Calculated properties

rhombohedral Bi2SbTe (space group R-3m, no. 166); r²SCAN+rVV10; DOS at the Fermi level 0.73 per eV per atom
V2Co9Al (space group P4/mmm); DFT-r2SCAN; unscreened free-carrier plasma energy ħω_p 3.55 eV; minimum principal-axis bare plasma energy ħω_p,min 2.79 eV; energy of the lowest plasmon mode 13.54 eV; negative of the ratio of the real to the imaginary part of the permittivity at 633 nm 0.22; percentage of solar radiation absorbed by an opaque slab 35 %; visible light transmission (VLT) through a 10 nm film 13 %